Computed values

The recoil ejection of C from the surface of 4H-SiC(0001), with one H on each top Si atom (kick along the outward normal to the C atom, which has 4 C-Si bonds to the surface and lies 2.10 Å below the highest atom, 0.98 nm² cell at 0 K, one trajectory after a recoil of 19.71 eV) was studied in r2SCAN molecular dynamics, where its C kinetic energy perpendicular to the surface at 33.01 fs equals 1.77 eV, its C kinetic energy perpendicular to the surface at 43.8 fs equals 1.29 eV, its C kinetic energy perpendicular to the surface at 55.57 fs equals 0.85 eV and its C kinetic energy perpendicular to the surface at 69.99 fs equals 0.66 eV.